Computed values

According to r²SCAN+rVV10, a free-standing (101) slab of polar orthorhombic (Pca21) HfO2 with 8 cation layers (polar axis along c, 3 NH3 adsorbed on each surface per 36 Å² cell) (remark: not checked against measurements; it may have no barrier to the lower form; only metastable) has a mean Bader charge of O bound to 2 cations (at the polarization's negative face) of -1.26 e, a mean bond length of O bound to 3 cations (at the polarization's negative face) of 2.10 Å, a mean Bader charge of O bound to 3 cations (at the polarization's negative face) of -1.31 e, a mean bond length of OH bound to 2 cations (at the polarization's negative face) of 2.19 Å and a mean Bader charge of OH bound to 2 cations (at the polarization's negative face) of -0.70 e.